Compound & System & Functional & Remark & Energy relative to AbC AcB stacking [meV per unit cell] & Interlayer spacing between the facing atomic planes [Å] & Electrostatic potential step (vacuum above minus below) [mV] \\
\hline
ZrSSe monolayer (S-Zr-Se from the bottom) on PtSe₂, the upper layer displaced by 7/12 of the long diagonal of the cell relative to AbC CbA stacking & sites lettered from the bottom, anions upper-case, strained to a shared lattice, AbC AcB at 1/3 & r2SCAN+rVV10 & not checked against measurements & -5.21 & 3.125 & -50.4 \\